{"compound": "LaYCrN4", "space_group": "P21/m", "system": "(100) surface, 10.5 Å film", "method": "r²SCAN", "specific surface energy [J/m^2]": 1.32}
{"compound": "AgGaOS", "space_group": "P21/c", "system": "(001) surface, 8.7 Å film", "method": "LDA", "remark": "doubtful: it includes the strain energy of another functional's geometry", "specific surface energy [J/m^2]": 0.63}
{"compound": "HfTaC2", "space_group": "P4/nmm", "system": "(100) surface, 8.0 Å film", "method": "HSE12s", "remark": "doubtful: it includes the strain energy of another functional's geometry", "specific surface energy [J/m^2]": 3.76}
{"compound": "Sn2Au2Sr(010) slab", "space_group": "P2_1/m, No. 11", "system": "6.9 Å film", "method": "HSEsol", "remark": "doubtful: it includes the strain energy of another functional's geometry", "specific surface energy [J/m^2]": 0.83}
{"compound": "Cu2Hf(11-20) slab", "space_group": "P6/mmm, No. 191", "system": "6.3 Å film", "method": "optB88-vdW", "remark": "doubtful: it includes the strain energy of another functional's geometry", "specific surface energy [J/m^2]": 2.07}
{"compound": "Al2Ga2NP3(11-20) slab", "space_group": "R3m, No. 160", "system": "3.7 Å film", "method": "r²SCAN", "specific surface energy [J/m^2]": 0.48}
{"compound": "SnIrBaGe(100) slab", "space_group": "P4/nmm, No. 129", "system": "8.4 Å film", "method": "PBEsol", "specific surface energy [J/m^2]": 0.68}
{"compound": "GaCo6Fe5(001) slab", "space_group": "Immm, No. 71", "system": "17.9 Å film", "method": "PBEsol", "specific surface energy [J/m^2]": 2.80}
{"compound": "MgMnF4", "space_group": "C2/c", "system": "(001) surface, 5.5 Å film", "method": "HISS", "remark": "doubtful: it includes the strain energy of another functional's geometry", "specific surface energy [J/m^2]": 0.67}
{"compound": "InGa4As4Sb", "space_group": "Cm", "system": "(010) surface, 6.2 Å film", "method": "r2SCAN+SOC", "remark": "doubtful: it includes the strain energy of another functional's geometry", "specific surface energy [J/m^2]": 0.66}
{"compound": "LaIrSbO6", "space_group": "P312", "system": "(11-20) surface, 10.6 Å film", "method": "PBEsol", "specific surface energy [J/m^2]": 1.27}
{"compound": "PdAuBi4", "space_group": "P21/c", "system": "(010) surface, 6.8 Å film", "method": "PET-OMat-S (machine-learned potential)", "specific surface energy [J/m^2]": 0.44}